In the lab, NaNbO3 (rhombic, Pbcm) shows a formation enthalpy of -1325 kJ/mol (298 K). r2SCAN+rVV10 predicts that sodium niobate (NaNbO3) (#161) has a heat of formation of -2.8 eV/atom.